DFT results

With DFT (PBE), we obtain for Be2ZnCdSe3Te in Pmm2 a volume of 23.0 Å³ per atom.